First-principles data

We ran HSE06 on Ga₃PBi₂ [#123] and found that its atomic volume is 22.5 Å3/atom.